1. Sr2CaAu (Pnma), (110) surface, 9.4 Å film: MS-PBEl (remark: doubtful: it includes the strain energy of another functional's geometry) surface energy 0.47 J/m2
2. tetragonal Au3TiMg2 (P4/mmm, no. 123), (101) slab, 9.1 Å film: CHGNet 0.3.0 (machine-learned potential) surface energy 0.55 J/m2
3. AgSn2Bi (Cmcm), (001) surface, 4.3 Å film: r2SCAN surface energy 0.41 J/m2
4. hexagonal NiPdCo2 (P-6m2, no. 187), (11-20) slab, 7.7 Å film: rMS-RPBEl (remark: doubtful: it includes the strain energy of another functional's geometry) surface energy 1.80 J/m2
5. orthorhombic In2IrLa (Cmcm, no. 63), (001) slab, 8.1 Å film: rev-vdW-DF2 (remark: doubtful: it includes the strain energy of another functional's geometry) surface energy 1.20 J/m2
6. monoclinic Ga2Zn7Sc3 (C2/m, no. 12), (100) slab, 8.5 Å film: MACE-MPA-0 (machine-learned potential) surface energy 1.07 J/m2
7. monoclinic CoSc5 (C2/m, no. 12), (100) slab, 20.3 Å film: PBEsol surface energy 1.17 J/m2
8. tetragonal MoNb4 (I4/m, no. 87), (110) slab, 10.3 Å film: optB88-vdW (remark: doubtful: it includes the strain energy of another functional's geometry) surface energy 2.66 J/m2
9. trigonal In2Rh3Mg (P-3m1, no. 164), (10-10) slab, 7.7 Å film: HSE03 (remark: doubtful: it includes the strain energy of another functional's geometry) surface energy 1.88 J/m2
10. MgScRhPt (F-43m), (110) surface, 6.7 Å film: MS-B86bl (remark: doubtful: it includes the strain energy of another functional's geometry) surface energy 1.55 J/m2
11. cubic ReSeTe (F-43m, no. 216), (110) slab, 9.0 Å film: HISS+SOC (remark: doubtful: it includes the strain energy of another functional's geometry) surface energy 1.18 J/m2
12. ScHfIrPd (F-43m), (110) surface, 11.5 Å film: HSE06 (remark: doubtful: it includes the strain energy of another functional's geometry) surface energy 1.48 J/m2
13. tetragonal BiNi2LaSb (P4/nmm, no. 129), (100) slab, 6.8 Å film: MS-PBEl (remark: doubtful: it includes the strain energy of another functional's geometry) surface energy 0.87 J/m2
14. tetragonal SnSe (I4/mmm, no. 139), (110) slab, 6.0 Å film: HSE06 (remark: doubtful: it includes the strain energy of another functional's geometry) surface energy 0.09 J/m2
15. ScAgSe2 (P212121), (100) surface, 7.9 Å film: HSE06 surface energy 0.37 J/m2
16. CoNiCu3 (I4mm), (110) surface, 7.0 Å film: r2SCAN surface energy 2.03 J/m2
17. monoclinic AlCs6Sb3 (P21/m, no. 11), (010) slab, 9.7 Å film: PBEsol surface energy 0.26 J/m2
18. Pd3Au4 (Immm), (010) surface, 9.8 Å film: HSEsol (remark: doubtful: it includes the strain energy of another functional's geometry) surface energy 1.59 J/m2
19. NiAuIn2 (P-3m1), (10-10) surface, 10.8 Å film: HSE06 (remark: doubtful: it includes the strain energy of another functional's geometry) surface energy 0.82 J/m2
20. rhombohedral ordered ZnS0.75Te0.25 (R3m, no. 160), (11-20) slab, 3.9 Å film: r²SCAN+D3(BJ)-ATM surface energy 0.40 J/m2
21. tetragonal ZnRu2Cr (P4/mmm, no. 123), (110) slab, 4.1 Å film: PBEsol surface energy 2.55 J/m2
22. orthorhombic Zn2MgSe2Te (Imm2, no. 44), (100) slab, 8.3 Å film: PBEsol surface energy 0.34 J/m2
23. tetragonal RuW4V5 (P4/mmm, no. 123), (110) slab, 8.6 Å film: SevenNet-0 (machine-learned potential) surface energy 3.13 J/m2
24. orthorhombic Ga2IrO6 (Pnnm, no. 58), (010) slab, 10.3 Å film: MACE-MPA-0 (machine-learned potential) surface energy 0.89 J/m2